Computed values

With HLE16, we obtain for LiCu3TiTe4 (P-43m, No. 215) (biaxially strained by +3% in the (111) plane) a calculated smallest direct gap of 1.344 eV.